Formula & Symmetry & Method & Remark & Mixing enthalpy with respect to P42/mnm ZnF2 and P42/mnm MgF2 [meV per atom] \\
\hline
ordered Mg0.5Zn0.5F2 & I41md, #109 & PBE+D3(BJ) & doubtful: it includes the strain energy of another functional's geometry & 2.299 \\